DFT results

Within LAK on r²SCAN geometries, InAs (F-43m) with Te replacing 3.12% of the As atoms (5.6×10²⁰ cm⁻³) (periodic array of neutral dopants, at the undoped r2SCAN+rVV10 lattice, no spin-orbit coupling) (remark: not checked against measurements) is found to have a calculated band gap E_g of the undoped host of 0.588 eV.
InGaZnO4 (R3m) with W on 11.1% of the Zn sites (1.4×10²¹ cm⁻³) (crystal with Ga and Zn in separate layers, periodic array of neutral dopants, at the undoped r2SCAN lattice, site symmetry m, no spin-orbit coupling) was studied in r2SCAN (remark: not checked against measurements), where its calculated band gap E_g of the undoped host equals 1.749 eV.
InGaZnO4 (R3m) with Zr on 6.25% of the Ga sites (7.7×10²⁰ cm⁻³) (crystal with Ga and Zn in separate layers, periodic array of neutral dopants, at the undoped r2SCAN lattice, no spin-orbit coupling) was studied in LAK on r²SCAN geometries (remark: not checked against measurements), where its calculated band gap E_g of the undoped host equals 1.978 eV.
Within LAK on r²SCAN geometries, Ge (Fd-3m) with As on 3.12% of the Ge sites (1.4×10²¹ cm⁻³) (periodic array of neutral dopants, at the undoped r2SCAN lattice, no spin-orbit coupling, conduction band edge taken at L) (remark: not checked against measurements) is found to have a calculated band gap E_g of the undoped host of 0.754 eV.